{"compound": "LaNb2O6", "space_group": "C2/m, monoclinic", "system": "(1 1 0) surface plane, 7.3 Å thick layer", "method": "DFT (r2SCAN)", "specific surface energy [J m-2]": 0.75}